First-principles data

We ran HSE06 on Te3Se (P3121) and found that its computed band gap is 0.84 eV.
We ran HSEsol on AlGaInKS4 (C2/c) and found that its computed band gap is 2.35 eV.
When AlMgON (I41md) is calculated with r2SCANh, the computed band gap is 5.81 eV.
We ran r2SCAN+rVV10 on Ba11RaTe4O24 (I41/a) and found that its computed band gap is 4.05 eV.
We ran HSE06 on HgSb2 (Pna21) and found that its computed band gap is 0.57 eV.
We ran vdW-DF3-opt2 on the lithium indium iodide Li2InI3 (Cmcm) and found that its computed band gap is 2.65 eV.
We ran r2SCAN+rVV10 on Cd5OS4 (I-4m2) and found that its computed band gap is 1.17 eV.
When HgW2Se4 (P-3m1) is calculated with HSE06, the computed band gap is 0.92 eV.